According to PBEsol, AlN: AlN with 1 Ge, 1 O and 1 H added, and 1 Al and 2 N removed, structure 19d9b8 has an energy relative to the starting structure of -0.55 eV. At the PBEsol level, Ru: the Ru(0001) surface with 3 N and 2 H added, structure b0625f shows an energy relative to the starting structure of -1.11 eV. According to PBEsol, HfO2: monoclinic HfO2 with 1 F and 2 H added, in charge state +1, structure bf7211 has an energy relative to the starting structure of -0.25 eV. According to PBEsol, Si: silicon with 1 P and 2 Sb added, and 4 Si removed, in charge state +2, structure cde054 has an energy relative to the starting structure of -0.33 eV. According to PBEsol, GaN: the GaN(10−10) surface with 2 N and 4 H added, structure 7eecde has an energy relative to the starting structure of -7.50 eV. According to PBEsol, ZrO2: monoclinic ZrO2 with 1 N, 1 Ti and 1 H added, and 1 Zr removed, in charge state −2, structure ff30d3 has an energy relative to the starting structure of -2.07 eV. According to PBEsol, Al2O3: the α-Al2O3(0001) surface with 1 O and 3 H added, structure 43e8f7 has an energy relative to the starting structure of -3.25 eV. At the PBEsol level, In2O3: In2O3 with 1 Ga, 1 Sn and 1 H added, and 2 In and 1 O removed, in charge state +2, structure ecef56 shows an energy relative to the starting structure of -0.84 eV.